Computed values

Cu2MgPdSc4 (11-20) surface (space group No. 166), 7.0 Å film / DFT (r2SCAN) / work function: 3.7 eV